Calculations on KEuPSe₄ in P2₁/m, no. 11 with revPBE+D3 yield a μ_spin(Eu) of 6.75 μB.

With AM05, we obtain for monazite europium phosphate a μ_spin(Eu) of 6.07 μB.

Calculations on EuIrGe₃ in I4mm, no. 107 with HSEsol yield a μ_spin(Eu) of 6.88 μB.

Calculations on rock-salt EuTe in Fm-3m with rVV10 yield a μ_spin(Eu) of 6.82 μB. In experiments on EuTe (Fm-3m), the ordered moment is 6.94 μB (NaCl type, for Eu, extrapolated to 0 K).